Computed values

1. GaTeF (space group Pnnm): HSE calculated band gap 2.94 eV
2. Li7NTe2 (space group Fd-3m): HSE06 with spin-orbit coupling spin splitting at the conduction edge in HSE06 0.000 meV, band gap with spin-orbit coupling in HSE06 0.79 eV, spin splitting at the valence edge in HSE06 0.000 meV, Rashba coefficient of the conduction edge in HSE06 0.00 eV Å, Rashba coefficient of the valence edge in HSE06 0.00 eV Å, excess of the least direct gap over the band gap with spin-orbit coupling in HSE06 0.00 eV